First-principles data

crystal, symmetry, method, remark, ΔE_mix vs. C2/m Cd2TaN3 and C2/m Zn2TaN3 [meV atom⁻¹]
ZnCd3Ta2N6, "C2/m, No. 12", PBEsol+U, doubtful: it includes the strain energy of another functional's geometry, 17.75
Zn3CdTa2N6, "C2, No. 5", vdW-DF-C09, doubtful: it includes the strain energy of another functional's geometry, -8.765